First-principles data

HISS run on Mg2Co3Ga (space group R-3m), V_Co[0] defect, 24-atom cell finished: mean density of states in a window of roughly ±0.4 eV centred on EF = 0.215 states/eV per atom, spin polarization around the Fermi energy = 18.01 %, M_tot per cell = 19.79 Bohr magnetons, max. atomic spin moment ms = 1.935 Bohr magnetons
LDA run on WTiSn2S8 (space group C2/m), H_i[0] defect, 24-atom cell, from the pure elements (remark: doubtful: it includes the strain energy of another functional's geometry) finished: defect formation energy = 1.87 eV